Simulation summary

DFT (PBE) gives Ni3Pd intermetallic (Fm-3m, no. 225) a density of 9.584 g/cm³, a mean distance to the nearest neighbour of 2.514 Å, a lattice constant a of 5.807 Å and a mean distance from the Pd site to its 8 nearest neighbours of 2.514 Å.
r2SCAN+rVV10 predicts that GaBNAs (P3m1, no. 156) has a density of 4.999 g/cm³, a mean distance to the nearest neighbour of 2.073 Å, a lattice constant a of 2.629 Å, a lattice constant c of 9.405 Å and a mean distance from the As site to its 9 nearest neighbours of 2.725 Å.
DFT (PBEsol) predicts that Ba2LiScO4 (P4/mmm) has a density of 4.801 g/cm³, a mean distance to the nearest neighbour of 2.121 Å, a lattice constant a of 4.109 Å, a lattice constant c of 8.002 Å and a mean distance from the Sc site to its 6 nearest neighbours of 2.113 Å.
DFT (PBE) predicts that Mn2AuPd intermetallic (Pmmm, no. 47) has a density of 11.25 g/cm³, a mean distance to the nearest neighbour of 2.723 Å, a lattice constant a of 2.796 Å, a lattice constant b of 3.915 Å, a lattice constant c of 5.571 Å and a mean distance from the Au site to its 12 nearest neighbours of 2.802 Å.
DFT (PBEsol) predicts that MoAg (R-3m) has a density of 10.70 g/cm³, a mean distance to the nearest neighbour of 2.738 Å, a lattice constant a of 2.738 Å, a lattice constant c of 14.62 Å and a mean distance from the Ag site to its 12 nearest neighbours of 2.821 Å.
DFT (PBE) predicts that TaSiCSn (Pmm2) has a density of 8.257 g/cm³, a mean distance to the nearest neighbour of 2.145 Å, a lattice constant a of 2.985 Å, a lattice constant b of 3.116 Å, a lattice constant c of 7.344 Å and a mean distance from the Ta site to its 2 nearest neighbours of 2.706 Å.
DFT (PBEsol) gives the palladium manganese nickel oxide Pd2MnNiO4 (P2/m, no. 10) a density of 7.624 g/cm³, a mean distance to the nearest neighbour of 1.935 Å, a lattice constant a of 4.954 Å, a lattice constant b of 2.859 Å, a lattice constant c of 6.216 Å and a β of the conventional cell of 105.0 °.
DFT (PBEsol) predicts that InGaSbAs (R3m) has a density of 5.542 g/cm³, a mean distance to the nearest neighbour of 2.590 Å, a lattice constant a of 4.336 Å, a lattice constant c of 84.20 Å and a mean distance from the As site to its 4 nearest neighbours of 2.593 Å.
DFT (PBEsol) predicts that B2 TlMg (Pm-3m, no. 221) (biaxially strained by +1.5% in the (001) plane) has a density of 7.913 g/cm³, a mean distance to the nearest neighbour of 3.148 Å, a shortest distance from Mg to its first shell of neighbours of 3.148 Å, a longest distance from Mg to its first shell of neighbours of 3.148 Å and a strain normal to the (001) plane of -1.507 %.
DFT (PBEsol) gives GeSi5 (C2/m) a density of 2.883 g/cm³, a mean distance to the nearest neighbour of 2.357 Å, a lattice constant a of 16.85 Å, a lattice constant b of 3.869 Å, a lattice constant c of 7.736 Å and a β of the conventional cell of 103.3 °.
DFT (PBEsol) gives the tungsten selenide WSe3 (P4/nmm, no. 129) a density of 5.232 g/cm³, a mean distance to the nearest neighbour of 2.340 Å, a lattice constant a of 6.631 Å and a mean distance from the Se site to its first shell of neighbours of 2.392 Å.
DFT-LDA predicts that CsIn4Se3 (P4/mmm) has a density of 5.432 g/cm³, a mean distance to the nearest neighbour of 3.005 Å, a lattice constant a of 5.281 Å, a lattice constant c of 9.089 Å and a mean distance from the In site to its 8 nearest neighbours of 3.241 Å.
r2SCAN meta-GGA gives CrB-type IrTh a density of 15.02 g/cm³, a mean distance to the nearest neighbour of 2.900 Å, a lattice constant a of 3.915 Å, a lattice constant b of 11.45 Å, a lattice constant c of 4.186 Å and a mean distance from the Ir site to its 2 nearest neighbours of 2.900 Å.
Experimentally, unstrained SiC (β, F-43m) has a density of 3.16 g/cm³. DFT (PBEsol) predicts that 3C-SiC (biaxially strained by -0.5% in the (001) plane) has a density of 3.236 g/cm³, a mean distance to the nearest neighbour of 1.883 Å, a shortest distance from Si to its first shell of neighbours of 1.883 Å, a longest distance from Si to its first shell of neighbours of 1.883 Å and a strain normal to the (001) plane of 0.349 %.
rev-vdW-DF2 predicts that the tin copper oxide Sn7CuO8 (Cm, no. 8) has a density of 5.887 g/cm³, a mean distance to the nearest neighbour of 2.155 Å, a lattice constant a of 6.919 Å, a lattice constant b of 3.619 Å, a lattice constant c of 23.04 Å and a β of the conventional cell of 90.83 °.
Experiment gives unstrained HfC (Fm-3m) a density of 12.7 g/cm³ (ceramic, 298 K). DFT (PBEsol) predicts that rock-salt HfC (Fm-3m, no. 225) (biaxially strained by +1% in the (001) plane) has a density of 12.75 g/cm³, a mean distance to the nearest neighbour of 2.293 Å, a shortest distance from Hf to its first shell of neighbours of 2.293 Å, a longest distance from Hf to its first shell of neighbours of 2.325 Å and a strain normal to the (001) plane of -0.390 %.